Computed values

interstitial H2 in an amorphous In–Ga–Zn oxide with atomic ratio In:Ga:Zn = 5:1:3, mean over sites beside voids
functional: hybrid DFT (HSE06)
remark: a learned potential made the glass; not checked against measurements
lowest elementary-step barrier from H2 to a metal-bound hydrogen atom and a hydroxyl group in the 0 charge state: 0.43 eV
lowest E_m (single H2 hop, q = 0): 1.21 eV

H_i defect in amorphous In-Ga-Zn oxide, cation ratio In:Ga:Zn = 1:1:4, mean over sites
functional: DD-PBE0
remark: a learned potential made the glass; not checked against measurements; only 11 of 24 sites gave a value; in r2SCAN it would probably ionise first at some sites; a larger cell would probably lower r2SCAN's barrier at most sites
lowest saddle-point energy relative to the metal-bound H state for a single hop to a hydroxyl, q = -1: 1.20 eV

single H trapped at an O vacancy in amorphous In–Zn–O with an In:Zn cation ratio of 1:2, mean over sites
functional: DD-PBE0
remark: a learned potential made the glass; not checked against measurements; in r2SCAN it would probably ionise first at some sites
lowest saddle-point energy relative to the metal-bound H state for a single hop to a hydroxyl, q = +1: 1.31 eV
easiest single-hop barrier for hydrogen migration among the metal cations, charge state +1: 1.64 eV

interstitial H2 in an amorphous In–Ga–Zn oxide with atomic ratio In:Ga:Zn = 2:2:1, mean over sites beside voids
functional: DD-PBE0
remark: a learned potential made the glass; not checked against measurements
lowest E_m (single H2 hop, q = 0): 0.71 eV
lowest elementary-step barrier from H2 to a metal-bound hydrogen atom and a hydroxyl group in the 0 charge state: 0.71 eV